First-principles data

Q: What does RPBE//rev-vdW-DF2 give for loss of one H atom from adsorbed NH3 to the surface, forming NH2* and H*, on Al-terminated Ni2Al3(10-11) (remark: not checked against measurements)?
A: The ΔE_rxn (species adsorbed separately) is -0.89 eV.

Q: What does rev-vdW-DF2 give for *CH2CN → *CHCN + *H on the Co/Si-terminated CoSi2(110) facet (remark: not checked against measurements)?
A: The ΔE_rxn (species adsorbed separately) is 0.22 eV.

Q: What does r²SCAN+rVV10//rev-vdW-DF2 give for *Hf(NH3)I3 → *Hf(NH3)I2 + *I on the Hf/N-terminated HfN(100) facet (remark: this method puts whole depositions too far uphill)?
A: The ΔE_rxn (species adsorbed separately) is -0.01 eV.

Task: estimate the RPBE//r²SCAN+rVV10 result for the reaction I* + H* → HI(g) (recombinative desorption) at two top atoms that face each other across a trough (Si-I and Si-H) on otherwise H-covered Si(110) (1.25 nm² cell) (remark: not checked against measurements).
Answer: ΔE to the non-interacting products (reaction energy) 2.57 eV

Task: estimate the RPBE//rev-vdW-DF2 result for *CH3C(C)CH3 → *CH3C(C)CH2 + *H on the Al/Ru-terminated RuAl(110) facet (remark: not checked against measurements).
Answer: ΔE_rxn (species adsorbed separately) -0.13 eV

Task: estimate the r²SCAN on r²SCAN+rVV10 geometries result for the reaction S-S + HCl → S-Cl + H-S of one molecule with one S-S bond in GeS2 in the amorphous state (average of 3 typical bonds) (remark: the same calculation in r2SCAN+rVV10 missed its lab check on reaction energies; a learned potential made the glass; many such bonds gave no path).
Answer: reaction energy ΔE referenced to the isolated molecule and the bare glass, negative if favorable 0.75 eV

Task: estimate the RPBE//rev-vdW-DF2 result for the dissociation of adsorbed ZnI into adsorbed Zn and I on Cu(111) (remark: this method puts whole depositions too far uphill; an adsorbate has partly split).
Answer: ΔE_rxn (species adsorbed separately) -0.05 eV

Task: estimate the r²SCAN+rVV10 result for the reaction Ge-O + CH3OH → Ge-OCH3 + H-O of one molecule with one Ge-O bond in GeO2 in the amorphous state (local geometry of one site selected for a low transition state: Ge–O 1.77 Å, Ge–O–Ge 124°, 4 O nearest neighbours at the attacked Ge, 2 Ge at the leaving O) (remark: this method missed its lab check on reaction energies; a learned potential made the glass).
Answer: reaction energy ΔE referenced to the isolated molecule and the bare glass, negative if favorable -0.66 eV

Q: What does r²SCAN+rVV10 give for the reaction H2(g) + CH3* → H* + CH4(g) (exchange with a surface group; the molecule's H atom bonds to the surface group's C atom, and the rest of the molecule stays on the surface) at a surface Ga atom at the trench's edge on otherwise clean GaAs(001) with the β2(2×4) reconstruction (next to an H-covered As atom, in-plane cell area 2.55 nm²) (remark: not checked against measurements)?
A: The reaction energy with both reactants and products at infinite separation is 0.21 eV, the best-site reaction energy including product desorption, from separated reactants to separated products (best of the sites found) is -0.27 eV and the product-complex energy relative to the separated reactants (products adsorbed, not yet desorbed) is -0.03 eV.

Task: estimate the RPBE//r²SCAN+rVV10 result for the ligand transfer F* + BBr3 → Br* + BFBr2, which hands Br to a top Al atom (originally bonded to 5 F) on α-AlF3(01-12) at its fivefold site (1.92 nm² cell) (remark: not checked against measurements; the ligand ends on another atom).
Answer: ΔE_rxn from the most strongly bound state found to the separated products -0.13 eV

Task: estimate the rev-vdW-DF2 result for the loss of one H atom from adsorbed CH3CHNH to the Pt(111) surface, leaving CH3CNH* and H* (remark: not checked against measurements).
Answer: ΔE_rxn (species adsorbed separately) -0.40 eV

Q: What does rev-vdW-DF2//r²SCAN+rVV10 give for the etch step COF2(g) → COF (on 1 Ni and 1 O) + F (on 2 Ni), with the surface's Ni-O parted (COF2 breaking its C-F bond) on pristine NiO(100) surface (1.38 nm² surface cell) (remark: not checked against measurements; no Hubbard U)?
A: The reaction energy referenced to the separated reactants is -0.68 eV.

Q: What does HSE06-D3(BJ)//r²SCAN+rVV10 give for the etch step (*Si)2SiCl2 + H(g) → (*Si)SiHCl2 + *Si• (H• breaking the Si-Si back bond; once the site has reacted with 1 Cl2) on Si0.5Ge0.5(100)-(2×1), with one Cl on each dimer atom (at a site with one Si that starts bonded to Cl at 2.04, Cl at 2.06, Si at 2.33 and Si at 2.33 Å, whose 2.33 Å bond breaks, 1.22 nm² cell) (remark: not checked against measurements; includes the strain of a crowded layer; one random arrangement of the alloy)?
A: The ΔE_rxn from isolated reactants to product is -2.03 eV.

Q: What does optB88-vdW//rev-vdW-DF2 give for CCN* dissociation into CN* and C* on the Al/Co-terminated CoAl(110) surface (remark: not checked against measurements)?
A: The ΔE_rxn (species adsorbed separately) is -0.67 eV.

Task: estimate the rev-vdW-DF2 on r²SCAN+rVV10 geometries result for the reaction Si-O + HBr → Si-Br + H-O of one molecule with one Si-O bond in SiOCN glass (H atomic fraction 11%, model stoichiometry Si40O40N18C10H14) (one representative site, d(Si–O) = 1.64 Å, ∠Si–O–Si = 120°, attacked Si bound to 2 O + 2 C, leaving O to 2 Si) (remark: the same calculation in r2SCAN+rVV10 missed its lab check on reaction energies; the glass is a bond-switching model).
Answer: reaction energy ΔE referenced to the isolated molecule and the bare glass, negative if favorable 1.64 eV

Q: What does r²SCAN on r²SCAN+rVV10 geometries give for the reaction Ga-O + H2 → Ga-H + H-O of one molecule with one Ga-O bond in Ga2O3 in the amorphous state (for one representative 1.87 Å Ga–O bond, attacked Ga coordinated by 4 O, leaving O by 3 Ga, at 111° and 121° to the breaking bond) (remark: the same calculation in r2SCAN+rVV10 missed its lab check on reaction energies; a learned potential made the glass; other bonds change too; the search is unsure in glasses with a metal; reducing the cations instead may be far more favourable)?
A: The reaction energy ΔE referenced to the isolated molecule and the bare glass, negative if favorable is 1.31 eV.

Q: What does r²SCAN+rVV10//rev-vdW-DF2 give for oxygen loss from adsorbed CH3O (CH3O* → CH3* + O*) on the Si/Ti-terminated C54-TiSi2(131) slab with bulk axes a < b < c (remark: not checked against measurements)?
A: The ΔE_rxn (species adsorbed separately) is -1.33 eV.

Q: What does RPBE//rev-vdW-DF2 give for the loss of one H atom from adsorbed CH3C(CH2)O to the W(110) surface, leaving CH3C(CH)O* and H* (remark: not checked against measurements)?
A: The ΔE_rxn (species adsorbed separately) is -0.55 eV.

Task: estimate the RPBE//rev-vdW-DF2 result for the reaction Al(CH3CH(CH2)CH3)2(Me-amd)* → Al(CH3CH(CH2)CH3)2* + Me-amd* on Al/Cu-terminated η2-CuAl(001) (axes b < c < a) (Me-amd: N,N'-dimethylacetamidinate) (remark: this method puts whole depositions too far uphill).
Answer: ΔE_rxn (species adsorbed separately) -0.59 eV

Task: estimate the RPBE//rev-vdW-DF2 result for the reaction Ni(tmeda)Cl* → NiCl* + tmeda* on Ni(111) (tmeda: tetramethylethylenediamine) (remark: this method puts whole depositions too far uphill).
Answer: ΔE_rxn (species adsorbed separately) 1.19 eV

Task: estimate the RPBE//rev-vdW-DF2 result for the SiH3SiH2–H bond-breaking step Si2H6* → SiH3SiH2* + H* on Si-terminated Mo3Si(110) with 3.0 CO nm⁻² preadsorbed (surface cell area 1.35 nm²) (remark: not checked against measurements; an adsorbate has partly split).
Answer: ΔE_rxn (species adsorbed separately) -0.34 eV

Q: What does rev-vdW-DF2 give for loss of one H atom from adsorbed CH2CCHC(CH2)O to the surface, forming CH2C(O)CHCCH* and H*, on Al-terminated NiAl(100) (remark: not checked against measurements)?
A: The ΔE_rxn (species adsorbed separately) is -0.32 eV.

Q: What does HSE06-D3(BJ)//r²SCAN+rVV10 give for the reaction O-H* + Zn(acac)2 → O-Zn(acac)* + Hacac (first ligand exchange) on hydroxylated wurtzite ZnO(0001) with 5.6×10¹⁴ cm⁻² bridging OH groups (1.08 nm² surface cell) (remark: not checked against measurements; the polar slab has an unscreened field)?
A: The reaction energy with both reactants and products at infinite separation is -0.25 eV, the product-complex energy relative to the separated reactants (products adsorbed, not yet desorbed) is -1.03 eV and the desorption energy of the gaseous product is 0.78 eV.

Q: What does rev-vdW-DF2 give for the reaction Cu(P(CH3)3)(acac)* → Cu(P(CH3)3)* + acac* on Al/Cu-terminated θ-CuAl2(101) (acac: acetylacetonate) (remark: this method puts whole depositions too far uphill)?
A: The ΔE_rxn (species adsorbed separately) is -1.12 eV.